Q: What does optB88-vdW//rev-vdW-DF2 give for HI adsorbed on Ru(0001) precovered with 2.9 PF3 per nm² (1.02 nm² cell) (remark: the same calculation in rev-vdW-DF2 missed its lab check on clean surfaces)?
A: The surface binding energy of the adsorbate, Eb (negative if bound) is -0.99 eV.